crystal; symmetry; system; functional; maximum first-shell Ni–neighbour separation r_max [angstrom]
NiPtBi3; P21/m; -1.5% uniaxial strain along [001]; DFT-r2SCAN; 2.910